Simulation summary

1. La26As13Te11Br2 (space group P1), far pair: r²SCAN shortest Br–Br distance 7.560 Å
2. triclinic Pb8Sn4S9BrSe2 (space group P1), middle pair: rVV10 shortest Br–Br distance 6.138 Å
3. trigonal Ta6S11Br (space group P3), far pair: r2SCAN+D3(BJ) shortest Br–Br distance 6.879 Å
4. triclinic Pb4O7Br (space group P1), middle pair: r²SCAN shortest Br–Br distance 3.325 Å